| crystal | case | theory | remark | ¹¹⁵In quadrupolar coupling constant C_Q [MHz] | EFG asymmetry parameter η |
|---|---|---|---|---|---|
| amorphous InGaZnO4 (cooled at 3 K/ps) | In atom (with a share of the trapped electrons; neighbours O at 2.13, 2.15, 2.19 and 2.33 Å; nearest metal Ga at 2.73 Å; 4.96 Å from the defect) at an O vacancy holding one H (charge -1; as H on metal; the missing O was bonded to 3 Ga; nearest metals Ga at 1.9 Å, Ga at 2.4 Å, Ga at 2.5 Å, Ga at 2.7 Å and Zn at 3.4 Å) | LAK on r²SCAN geometries | such values missed their lab check, which had only other elements; a learned potential made the glass; it may ionize in a larger cell; metals trap two of the electrons, and in HSE06 such forms are almost never as stable as charge +1; the sign means little, as η is near 1 | 143 | 0.88 |